Calculated properties

We ran r²SCAN-D4//ωB97X-D3(BJ) on the gas-phase ligand-exchange reaction B(CH2CH3)(CH3)2 + Zn(C2H5)2 → B(CH2CH3)2(CH3) + Zn(C2H5)(CH3) (remark: not checked against measurements) and found that its ΔHTS (298 K, singlet, step 2 of 2, vs. separated reactants) is 2.4 kJ/mol.

When the gas-phase oxidative addition Ir(C2H4)Cp + CH4 → IrH(C2H4)(CH3)Cp is calculated with r²SCAN-D4//ωB97X-D3(BJ) (remark: the same calculation in ωB97M-V missed its lab check on activation energies), the ΔHTS (298 K, singlet, step 2 of 2, vs. separated reactants) is -33.7 kJ/mol.

When the protolytic elimination of HF from RhF6 + HCOOH to form Rh(HCOO)F5 in the gas phase is calculated with ωB97M-V//ωB97X-D3(BJ) (remark: this method missed its lab check on activation energies), the quartet-path TS enthalpy at 298 K, elementary step 2 of 3, from separated reactants is 37.6 kJ/mol.

We ran PW6B95-D3(BJ)//ωB97X-D3(BJ) (ωB97X-V for some structures) on the protolytic elimination of HCl from W(NH2)3Cl3 + NH3 to form W(NH2)4Cl2 in the gas phase (remark: the same calculation in ωB97M-V missed its lab check on activation energies) and found that its ΔHTS (298 K, singlet, step 1 of 2, vs. separated reactants) is 17.7 kJ/mol.

We ran PW6B95-D3(BJ)//ωB97X-D3(BJ) on the gas-phase ligand exchange Ir(CH2CHCHCH2)Cp + AlCl3 → Ir(CH2CHCHCH2)Cl + AlCpCl2 (remark: not checked against measurements) and found that its ΔHTS (298 K, singlet, step 1 of 2, vs. separated reactants) is 9.2 kJ/mol.

We ran PW6B95-D3(BJ)//ωB97X-D3(BJ) on the gas-phase reaction CoCp(CO)2 + SiF(OSiH3)3 → CoF(CO)2 + Si(OSiH3)3(cyclo[CHCHCHCHCH]) (second reactant: a molecular model of a fluoride; surface modeled: silica) (remark: not checked against measurements; another of the model's groups binds in the highest saddle, which may lie too low) and found that its ΔHTS (298 K, singlet, step 2 of 2, vs. separated reactants) is 205.7 kJ/mol.

When the gas-phase reaction between HfI4 and SiCl3 yielding HfI3 and SiCl3I by abstraction is calculated with PBE0-D3(BJ)//ωB97X-D3(BJ) (remark: the same calculation in ωB97M-V missed its lab check on activation energies; the saddle lies below the separated products; part of the path wasn't followed, so the barrier may be higher; strong spin-orbit coupling is left out), the transition-state enthalpy at 298 K (relative to the separated reactants, doublet path) is 8.9 kJ/mol.

When WO2Cl2 + HCOOH → WO(HCOO)(OH)Cl2 (addition, gas phase) is calculated with r²SCAN-D4//ωB97X-D3(BJ) (remark: not checked against measurements; part of the path wasn't followed, so the barrier may be higher), the ΔHTS (298 K, singlet, step 1 of 2, vs. separated reactants) is -43.2 kJ/mol.

When the gas-phase protolysis PtH(CH3)(cod) + H2 → PtH2(cod) + CH4 (cod: 1,5-cyclooctadiene) is calculated with PW6B95-D3(BJ)//ωB97X-D3(BJ) (remark: the same calculation in ωB97M-V missed its lab check on activation energies), the ΔHTS (298 K, singlet, step 2 of 2, vs. separated reactants) is 113.5 kJ/mol.

When the insertion MoO2Br2(g) + SiHCl(g) → MoO2(SiHBrCl)Br(g) is calculated with CCSD(T)//ωB97X-D3(BJ) (remark: the same calculation in ωB97M-V missed its lab check on activation energies; its basis overbinds saddles with such heavy atoms, so the barrier is probably too low), the ΔHTS (298 K, singlet, step 2 of 2, vs. separated reactants) is -147.2 kJ/mol.

When the gas-phase protolysis MoO(NH2)2Cl2 + NH3 → MoO(NH2)3Cl + HCl is calculated with PW6B95-D3(BJ)//ωB97X-D3(BJ) (remark: the same calculation in ωB97M-V missed its lab check on activation energies; a lower saddle may exist), the ΔHTS (298 K, singlet, step 2 of 2, vs. separated reactants) is 41.0 kJ/mol.

When the gas-phase ligand exchange Ru(CH3)Cp(CO)2 + GeH4 → RuHCp(CO)2 + GeH3CH3 is calculated with PBE0-D3(BJ)//ωB97X-D3(BJ) (remark: not checked against measurements; part of the path wasn't followed, so the barrier may be higher; a far lower saddle may exist), the ΔHTS (298 K, singlet, step 2 of 2, vs. separated reactants) is 170.4 kJ/mol.